DFT results

According to LAK on r2SCAN geometries, a Ga atom (bonded to 4 O; to 5 O without the defect; 2.26 Å from the defect) at an O vacancy (charge 0; the missing O was bonded to 4 Ga; nearest metals Ga at 1.8 Å, Ga at 2.1 Å, Ga at 2.3 Å, Ga at 2.3 Å and Ga at 3.2 Å) in non-crystalline In-Ga oxide of metal composition In:Ga = 1:2 (remark: such values missed their lab check; a learned potential made the glass) has a ⁷¹Ga NMR quadrupolar coupling parameter C_Q of 18.0 MHz.
At the B3LYP-D4/C-PCM with no outer waters level, [Hf(C2H6O7P2)(H2O)6]2+ (solvent: water) (square antiprismatic, singlet, ligand bound by 2 phosphoryl O, protonated at alcohol O and phosphoryl O ×2; ligand, in any protonation state: 1-hydroxyethane-1,1-diphosphonate) shows a shortest bond length from Hf to the ligand's phosphoryl O of 2.086 Å, a longest bond length from Hf to the ligand's phosphoryl O of 2.109 Å, a minimum Hf–O(H2O) bond distance of 2.245 angstrom and a longest Hf–O(H2O) bond of 2.290 angstrom.
According to r2SCAN on HSE06 geometries, F at an interstitial site next to O at an interstitial site in 4H-SiC in #186 (4H polytype, charge 0, spin 1/2, about Cs symmetry, nucleus: O with 1 C at 1.40 Å and 2 Si at 1.75 to 1.76 Å, part of the defect, 1.4 Å from the atom with the most spin) (remark: this charge is never the stable one; in a test radical the isotropic part was over 25% off the all-electron value) has a ¹⁷O isotropic hyperfine coupling constant of -38.4 MHz and a ¹⁷O dipolar hyperfine coupling T (A∥ = a_iso + 2T) of -10.0 MHz.
At the HSE06-D3(BJ)//r2SCAN+rVV10 level, the reaction O-H* + Ru(tmm)(CO)3 → O-Ru(CO)3(tmm·H)* (Ru(tmm)(CO)3 = tricarbonyl(trimethylenemethane)ruthenium) on hydroxylated monoclinic ZrO2(-111) with 4.5 bridging OH nm⁻² (1.33 nm² periodic slab model) (remark: not checked against measurements) shows an energy of the adsorbed products relative to the separated reactants of -0.58 eV.
According to rev-vdW-DF2, the elementary step *ZnBr + *H → *Zn + *HBr over Mo(110) (remark: this method puts whole depositions too far uphill) has a reaction energy for separately adsorbed reactants and products of 1.93 eV.
According to RPBE//r2SCAN+rVV10, the etch step (*Si)3SiH + Br2(g) → (*Si)2SiHBr + *SiBr (Br2 breaking the Si-Si back bond) on Si(111) with every top Si atom bearing a single H (in-plane supercell area: 1.15 nm2) (remark: not checked against measurements) has a ΔE_ads before reaction (negative if bound) of 0.10 eV.
At the GGA-PBEsol level, the band of the skeletal bend at N bonded to two C and Si (mixed with the skeletal bend at Si bonded to C and three N; one mode per cell) at the reacting site after the step N-H* + SiMe2(NMe2)2 → N-SiMe(NMe2)2* + CH4 on β-Si3N4(0001) with surface densities of 6.0 nm⁻² for NH2 and 6.0 nm⁻² for NH (slab model with a cell area of 1.5 nm²) (remark: not checked against measurements; the product may have lower forms; rough, from few k-points) shows a sum of the two in-plane components of the infrared intensity per cell of 3.0 km/mol.
At the transition-state theory on ωB97M(2)//PBE0-D3(BJ) level, the gas-phase reaction BiH2(NHtBu) → BiH + tBuNH2 (remark: not checked against measurements; the products need a change of spin) shows a lg(k∞/s⁻¹) at T = 200 °C of -2.7, a lg(k∞/s⁻¹) at T = 300 °C of 0.1 and a lg(k∞/s⁻¹) at T = 400 °C of 2.1.